Computed values

r2SCAN meta-GGA run on Nb5Cu4Si4 (I4/m) finished: enthalpy of formation = -0.54 eV atom⁻¹
VASP (PBEsol with hybrid band edges) run on beryllium-doped GaP containing 40 mol% AlP, with a dopant concentration of 10^18.3 cm⁻³, after growth in 10^−1 bar of hydrogen at 1000 °C and anion share 0.5 followed by annealing at 550 °C finished: log10 of the hole concentration in cm⁻³ = 18.09, base-10 logarithm of the compensating charge per cubic centimeter = 16.45, chemical potential excess over saturation = -0.448 eV